Compound	Space group	Functional	Result
CsLuTeSe	R3m, no. 160	PBEsol	wavenumber of the lowest-lying optical phonon at the Brillouin zone centre (negative if imaginary) 53.44 cm⁻¹; ⟨ε$_∞$⟩ 6.661; orientationally averaged refractive index in the long-wavelength limit 2.581; double refraction (n$_e$ − n$_o$) -0.285
Hf2NiAg	Fm-3m	PBEsol	E$_f$ -0.1 eV atom⁻¹